{"formula": "CH2* + O* → CH* + OH* step on the (211) surface of Rh", "xc": "harmonic transition-state theory on RPBE//rev-vdW-DF2", "log10 of the forward rate constant in s⁻¹ at 200 °C, per site at unit coverages": 0.4, "log10 of the forward rate constant in s⁻¹ at 300 °C, per site at unit coverages": 2.4, "log10 of the forward rate constant in s⁻¹ at 400 °C, per site at unit coverages": 3.9, "log10 of the reverse rate coefficient in s⁻¹ per surface site at 300 °C, for unit coverages of the reacting species": -1.0}
{"formula": "CH3C(O)NC* + O* → CH2C(O)NC* + OH* step on the (10-15) surface of Ru", "xc": "harmonic transition-state theory on r²SCAN+rVV10//rev-vdW-DF2", "remark": "the same calculation in rev-vdW-DF2 missed its lab check on barriers; the barrier may be too low, as DFT didn't follow the whole path", "log10 of the forward rate constant in s⁻¹ at 200 °C, per site at unit coverages": -2.1, "log10 of the forward rate constant in s⁻¹ at 300 °C, per site at unit coverages": 0.4, "log10 of the forward rate constant in s⁻¹ at 400 °C, per site at unit coverages": 2.1, "log10 of the reverse rate coefficient in s⁻¹ per surface site at 300 °C, for unit coverages of the reacting species": 1.0}